First-principles data

Cl_ad on the (100) face of W, chlorine in the energetically favored site, area density 1.2 nm⁻²; rev-vdW-DF2; wavenumber ν̃ of the lowest of three localised chlorine vibrations in a static lattice 72 cm⁻¹; frequency ν of the second stiffest of the three localized Cl modes with the host held fixed 139 cm⁻¹; highest of three vibrational eigenfrequencies with only the Cl atom free to move 265 cm⁻¹